crystal, symmetry, system, theory, remark, result
Ba-substituted polar orthorhombic Hf₀.₅Zr₀.₅O₂ with Ba on 3.12% of cation sites and 1.56% of the O sites vacant to compensate it, -, "(001) thin film under -2% biaxial strain, one quasirandom Zr₁₆Hf₁₅BaO₆₃ supercell", r2SCAN+rVV10, -, ECN(Ba) 6.9; mean bond length around Ba 2.581 Å; ECN(Hf) 6.7; mean bond length around Hf 2.114 Å; ECN(Zr) 6.6; mean bond length around Zr 2.129 Å
reaction Ru(acac)2(CO)2* → Ru(acac)(CO)2* + acac* on Ru(0001) precovered with 1.9 acac per nm², -, "1.59 nm² cell, acac: acetylacetonate", harmonic transition-state theory on rev-vdW-DF2, "this method missed its lab check on clean surfaces' barriers; a lower path may have been missed; any barrier to entering the layer is left out; DFT didn't follow the whole path; may be too fast, as any rise to the separated fragments isn't counted", "log10 of the reactive uptake coefficient at 300 °C, excluding site blocking by the layer 0.0"
the first transition state in the aqueous cleavage of the Si-H bond of SiH(SiH3)2-H (a cluster model of silicon) by F⁻, -, "3 further explicit waters, etchant at 1 mol/L, associative path; at this point: Si-F forms", ωB97M-V/SMD//B3LYP-D4, -, Si(central)–H(leaving) Wiberg index 0.93; IAO partial charge of the central Si 0.38 e; IAO atomic charge on the departing H atom -0.14 e; WBI of the forming Si–F bond 0.16
YSi, Cmcm, interstitial Y, RPBE, the same calculation in r2SCAN missed its lab check on diffusion in compounds, "migration barrier along the a axis 0.62 eV; activation energy for diffusion along a (formation + migration), stoichiometric crystal at 300 °C 7.04 eV; E_m along b 1.25 eV; E_f + E_m for diffusion along [010], stoichiometric crystal at 300 °C 7.68 eV; migration barrier along c 1.11 eV; Q∥c (formation plus migration), stoichiometric crystal at 300 °C 7.53 eV"
(101) surface of α-cristobalite SiO₂ with 4.9 Q³ silanols/nm², -, "band of the O-C stretch of CH3 bonded to O (mixed with the Hf-O stretch of O bonded to C and Hf; the highest in wavenumber of 3 such; one mode per cell) at the reacting site after the step O-H* + Hf(OMe)4 → O-Hf(OMe)3* + MeOH, cell covering 1.6 square nanometres", PBEsol, such values missed their lab check in r2SCAN+rVV10; the product may have lower forms, ω_harm 1214 cm⁻¹
O vacancy at the 180° domain wall on (010) in polar orthorhombic (Pca2₁) HfO₂, -, "local Pbca stacking, sign-flipped tetragonal mode, zero polar-layer offset, charge state +2, defect at x = 0.25, y = 0.75, z = 0.25 in the nonpolar parent cell, O site of coordination number 3, 53 Å² of wall per defect", r2SCAN+rVV10, "not checked against measurements; uncorrected for its images' field, which can attract the wall", "trapping energy of the defect at the domain wall, positive if attractive -0.002 eV; magnitude of ΔE between the domains on either side of the wall 0.000 eV"
elementary step Al(C₂H₅)I₂* + * → Al(C₂H₅)I* + I* on Al₃Ti(110) with Al termination, -, -, r2SCAN+rVV10//rev-vdW-DF2, the same calculation in rev-vdW-DF2 missed its lab check, transition-state energy relative to the adsorbed reactant 0.03 eV; saddle-point energy with respect to the gaseous reactant -2.12 eV
bixbyite Y₂O₃, -, "W on the Y site, at the 8a Wyckoff position with 6 O nearest neighbours, average distance 2.28 Å", r2SCAN with HSE06 band edges, -, "zero-phonon line (ZPL) for electron capture at q = +3 2.92 eV; Franck-Condon shift d_FC for capture of an electron by a center of charge +3 1.04 eV; average phonon energy for electron capture in charge state +3 79 meV; lower-bound Huang-Rhys factor for capture of an electron by the defect with charge +3 13.1; classical ΔE_b for nonradiative electron capture at charge +3 0.85 eV; PL FWHM (300 K, electron capture, initial charge +3) 0.71 eV"
(2×1)-reconstructed Ge(100) surface with each dimer capped by one OH and one H and all OH on the same side of the row, -, "band of the Ge-H stretch of GeH bonded to three Ge (3 modes per cell) at the reacting site after the step O-H* + HfCl4 → O-HfCl3* + HCl, cell covering 1.3 square nanometres", PBEsol, the product may have lower forms, intensity-weighted band center in the harmonic approximation 2034 cm⁻¹
"Rh adatom (single) on Rh(111), top layer Rh_3Bi in composition", -, -, transition-state theory on RPBE with PBEsol's prefactor, not checked against measurements; the added element's arrangement is assumed, per-path rate constant for hopping in the lowest-barrier direction at 25 °C 1000 s⁻¹; per-path rate constant for hopping in the lowest-barrier direction at 100 °C 64000 s⁻¹; per-path rate constant for hopping in the lowest-barrier direction at 250 °C 7.1e+06 s⁻¹; per-path rate constant for hopping in the lowest-barrier direction at 400 °C 9.7e+07 s⁻¹
V_O in amorphous In-Zn-O (In:Zn = 1:1 at. ratio), -, "averaged over sites, Fermi level at E_C, chemical potential from ½O₂", HSE06, a learned potential made the glass; not checked against measurements, E_f (q = +2) 2.55 eV
"product complex (PC) for Rh(CH₂CHCH₂)(CO)₂ + HCl → RhCl(CO)₂ + CH₃CHCH₂ (protolysis, gas phase)", -, singlet state, ωB97M-V//ωB97X-D3(BJ), not checked against measurements, H − H(separated reactants) at 298 K -90.4 kJ/mol